Calculated properties

RPBE//rev-vdW-DF2 predicts that the reaction CH* + O* → OH* + C* on W(110) has a transition-state energy relative to the separately adsorbed reactants of 2.35 eV. rev-vdW-DF2 gives the reaction Al(CH3)3F* + IrF5* → Al(CH3)2F* + Ir(CH3)F5* on Al/Ir-terminated IrAl(110) (remark: this method missed its lab check; probably too high; only an estimate, as no saddle converged) a transition-state energy relative to the separately adsorbed reactants of 1.72 eV. rev-vdW-DF2 predicts that the surface step CH3CH(CH3)O* + N2H4* → CH3CH(CH3)OH* + NH2NH* on the N/Ti-terminated (100) face of TiN (remark: this method missed its lab check; a lower minimum lies just before the saddle; the top lies below the separated reactants or products) has a transition-state energy relative to the separately adsorbed reactants of 0.43 eV. optB88-vdW//rev-vdW-DF2 gives the reaction H2* + Br* → HBr* + H* on Si-terminated C54-TiSi2(111) (remark: the same calculation in rev-vdW-DF2 missed its lab check; DFT didn't follow the whole path) a transition-state energy relative to the separately adsorbed reactants of 1.00 eV. optB88-vdW//rev-vdW-DF2 gives *CH3CNC + *O → *CH2CNC + *OH on Rh(111) (remark: the same calculation in rev-vdW-DF2 missed its lab check) a transition-state energy relative to the separately adsorbed reactants of 1.14 eV. optB88-vdW//rev-vdW-DF2 predicts that the reaction cyclo[CCHCHCHCHCH]* + O* → cyclo[CCCHCHCHCH]* + OH* on Mo(110) (remark: the same calculation in rev-vdW-DF2 missed its lab check) has a transition-state energy relative to the separately adsorbed reactants of 1.64 eV. rev-vdW-DF2 predicts that the reaction Ru(Cp)* + H* → Ru* + CpH* on Ru(10-15) (remark: this method missed its lab check; the saddle is only one stage's, and another may be higher; the barrier may be far too high, as the path may not begin at the reactant's lowest pose; DFT didn't follow the whole path) has a transition-state energy relative to the separately adsorbed reactants of 1.62 eV. optB88-vdW//rev-vdW-DF2 predicts that *CCHCH2CHCCH2CH2CHO + *O → *CCHCH2CHCCH2CH2CO + *OH on Ir(111) (remark: the same calculation in rev-vdW-DF2 missed its lab check) has a transition-state energy relative to the separately adsorbed reactants of 0.72 eV. rev-vdW-DF2 gives the reaction Ni(tmeda)Cl2* + Si* → Ni(tmeda)Cl* + SiCl* on Ni-terminated δ-Ni2Si(100) (axes b < a < c) (tmeda: tetramethylethylenediamine) (remark: this method missed its lab check; the surface itself rearranges) a transition-state energy relative to the separately adsorbed reactants of 0.81 eV. RPBE//rev-vdW-DF2 predicts that the step MoCl4* + H* → MoCl3* + HCl* on the Si-terminated (112) facet of the tetragonal phase of MoSi2 (remark: the barrier may be too low, as DFT didn't follow the whole path) has a transition-state energy relative to the separately adsorbed reactants of 1.33 eV. RPBE//rev-vdW-DF2 gives the reaction Ta(N(CH3)2)N* + H* → TaN* + HN(CH3)2* on N-terminated ε-TaN(10-11) (remark: the saddle is only one stage's, and another may be higher; a lower path, on which other bonds change too, may exist; DFT didn't follow the whole path) a transition-state energy relative to the separately adsorbed reactants of 2.76 eV. rev-vdW-DF2 gives adsorbed Si2H6 + adsorbed I → adsorbed SiH3SiH2 + adsorbed HI on Si-terminated TaSi2(10-12) (remark: this method missed its lab check; an adsorbate has partly split; the surface itself rearranges) a transition-state energy relative to the separately adsorbed reactants of 1.32 eV. RPBE//rev-vdW-DF2 predicts that the reaction ScCp2Cl* + AlH2* → ScCp2* + AlH2Cl* on Al/Sc-terminated Al3Sc(111) has a transition-state energy relative to the separately adsorbed reactants of 0.80 eV. rev-vdW-DF2 predicts that the reaction of surface-bound Mo(NH2)F3 with one hydrogen adatom that leaves Mo(NH2)F2 and HF adsorbed on the Mo/N-terminated (001) face of beta-phase Mo2N (remark: this method missed its lab check) has a transition-state energy relative to the separately adsorbed reactants of 2.02 eV. optB88-vdW//rev-vdW-DF2 gives the Langmuir–Hinshelwood step Al(N(CH3)2)2* + TiI4* → Al(N(CH3)2)2I* + TiI3* on the Al-terminated Al3Ti(110) slab (remark: the same calculation in rev-vdW-DF2 missed its lab check; the saddle is only one stage's, and another may be higher; DFT didn't follow the whole path) a transition-state energy relative to the separately adsorbed reactants of 0.15 eV. r2SCAN+rVV10//rev-vdW-DF2 gives the reaction C2H5* + O* → CH3CH* + OH* on Pt(111) (remark: the same calculation in rev-vdW-DF2 missed its lab check) a transition-state energy relative to the separately adsorbed reactants of 1.43 eV. optB88-vdW//rev-vdW-DF2 predicts that the reaction Ni(iPr-amd)2* + H* → Ni(iPr-amd)* + HiPr-amd* on Al/Ni-terminated NiAl(110) (HiPr-amd: N,N'-diisopropylacetamidine, iPr-amd: N,N'-diisopropylacetamidinate) (remark: the same calculation in rev-vdW-DF2 missed its lab check; the saddle is only one stage's, and another may be higher; DFT didn't follow the whole path) has a transition-state energy relative to the separately adsorbed reactants of 0.55 eV. optB88-vdW//rev-vdW-DF2 predicts that the formation of PtF* and HF* from PtF2* and H* on the Si-terminated (011) facet of PtSi (unit cell with b < a < c) (remark: the same calculation in rev-vdW-DF2 missed its lab check; a lower minimum lies just before the saddle; only an estimate, as no saddle converged; further bonds break past the saddle) has a transition-state energy relative to the separately adsorbed reactants of 1.01 eV. rev-vdW-DF2 predicts that c-[C(CHCH3)CHCHCHCH]* + O* → c-[C(CHCH2)CHCHCHCH]* + OH* on Ni(111) (remark: this method missed its lab check) has a transition-state energy relative to the separately adsorbed reactants of 1.17 eV. rev-vdW-DF2 gives the elementary step *Zn(C2H5) + *H → *Zn + *C2H6 over Cu(111) (remark: this method missed its lab check) a transition-state energy relative to the separately adsorbed reactants of 1.45 eV. optB88-vdW//rev-vdW-DF2 gives the reaction Rh(acac)(CO)2* + H* → Rh(CO)2* + Hacac* on Si-terminated MnP-type RhSi(011) (axes b < a < c) (Hacac: acetylacetone (enol), acac: acetylacetonate) (remark: the same calculation in rev-vdW-DF2 missed its lab check; only an estimate, as no saddle converged) a transition-state energy relative to the separately adsorbed reactants of 0.83 eV. RPBE//rev-vdW-DF2 predicts that *CH2CH + *O → *CH2C + *OH on Co(0001) has a transition-state energy relative to the separately adsorbed reactants of 1.02 eV. rev-vdW-DF2 gives H2* + Cl* → HCl* + H* on an Si-terminated Mo3Si(110) slab (remark: this method missed its lab check; the top lies below the separated reactants or products) a transition-state energy relative to the separately adsorbed reactants of 1.01 eV.